Calculated properties

quartz-type germanium dioxide, palladium dopant on a germanium site / DFT-r2SCAN / distance from the Pd atom to its nearest neighbour, O (charge -4): 2.03 Å / displacement of the Pd atom from the lattice site (charge -4): 1.17 Å